Calculated properties

With PET-MAD-S 1.6 (machine-learned potential), we obtain for ordered Ba0.5Sr0.5F in R-3m, rhombohedral a cell volume per atom of 28.4 Å3/atom. Calculations on neutral N at an interstitial site in hP16-WB3 in P63/mmc, hexagonal (48-atom supercell, B-rich conditions) with AM05 (remark: doubtful: it includes the strain energy of another functional's geometry) yield a formation energy of 3.61 eV. With DFT-HSE06, we obtain for Mg substituting for Ag (next to 12 Ag) in NiAg7 in Fm-3m (1 in 28) a DOS within ~0.4 eV of EF of 0.260 states/eV per atom. Calculations on Pb at the Ga position in CoGaSn in F-43m, cubic (1 out of 8) with v2-sregTM yield a DOS within ~0.4 eV of EF of 0.711 states/eV per atom. With PET-OMat-S (machine-learned potential), we obtain for the (110) surface of RhCu5 in P4/mmm (3.7 Å film) a surface energy of 1.73 J/m^2. Calculations on neutral antisite B on the Ga sublattice in GaAlBP3 in P3m1, trigonal (relative to the pure elements, supercell of 54 atoms) with DFT-r2SCAN yield a formation energy of 0.45 eV. With DFT-HSE06, we obtain for Si2C in P2/m a DOS within ~0.4 eV of EF of 0.085 states/eV per atom. Calculations on a (100) slab of HfTaSi in P4/nmm, tetragonal (5.7 Å slab) with DFT-PBEsol yield a surface energy of 2.68 J/m^2.